DFT results

cubic AlCoCuMn [F-43m, no. 216] / r²SCAN+rVV10 / volume: 12.3 Å³/atom
orthorhombic Au3PSe4 [Pmn21, no. 31] / PBEsol / volume: 23.2 Å³/atom
tetragonal AlMn3Ta2 [P4/mmm, no. 123], -1.2% biaxial strain in the (110) plane / rMS-RPBEl / volume: 13.4 Å³/atom
tetragonal Ag2CsPS4 [I-42m, no. 121] / PET-OMat-S (machine-learned potential) / volume: 25.1 Å³/atom